Simulation summary

InMg3LaAs4 (P2/m, #10); r2SCAN+rVV10; average volume per atom 25.9 Å3/atom
Al3Be6MgCa2P9 (P63, #173); diffusion Monte Carlo on cohesion (with LDA's fixed nodes, against r2SCAN); cohesive energy correction ΔE_coh from diffusion quantum Monte Carlo -0.23 eV/atom
(102)-oriented CoMnHf2 surface (P4/mmm, #123); DFT (r2SCAN); surface energy σ 1.92 J/m²
ZnCoZr3 (Pmc21, #26); DFT (r2SCAN); calculated density 7.01 g/cm^3; formation energy with respect to competing phases 39 meV/atom; crystal binding energy relative to isolated atoms 4.87 eV/atom; D(EF) 0.73 per eV per atom
CoRh3O6 (R3m); r2SCAN+U (remark: the magnetic order is undecided); maximum atomic magnetic moment μ_max 2.48 μ_B; magnetisation μ0M 0.00 T; unsigned degree of spin polarisation at EF 78 %; energy gain of the FM state over the most stable alternative spin configuration -6 meV per magnetic atom
Cs2KMnH6 (I4/mmm); DFT (r2SCAN); incompressibility 20 GPa
ordered Zr0.5Ti0.5F3 (Fm-3m, #225); r2SCANh; net spin moment 0.00 μB per atom
(02-1)-oriented TiHfLa3LiO9 surface (P1, #1); DFT (r2SCAN); surface energy σ 1.27 J/m²
Mn4MoTa3 (Im-3m, #229); DFT (r2SCAN); net spin moment 0.00 μB per atom
V3PdSb3 (P21/c); r2SCAN+rVV10; calculated density 7.68 g/cm^3; crystal binding energy relative to isolated atoms 4.22 eV/atom; D(EF) 0.423 per eV per atom
Ni3EuN3 (C2/c, #15); DFT (r2SCAN); calculated density 7.57 g/cm^3; crystal binding energy relative to isolated atoms 4.58 eV/atom; D(EF) 0.775 per eV per atom
Mn3MoN4 (P-43m); r2SCAN, by a search for non-collinear orders; total magnetic moment allowing for noncollinear order 0.00 μB per formula unit